BiLaO6Pb2 (#12) | mBJ | calculated min. direct gap 2.335 eV